[HISS] interstitial O near the interface of Al2O3 on cation-terminated In0.5Ga0.5As(001), 9.0 Å into the In0.5Ga0.5As from interface 2, the lower cation-terminated (001) face of In0.5Ga0.5As against Al2O3, bonded to 1 As + 1 Ga at charge 0, bonded to 2 Ga + 2 In at charge -2 (remark: one site in one model; shallow levels aren't counted): stable charge across the gap of In0.5Ga0.5As = 0.00 e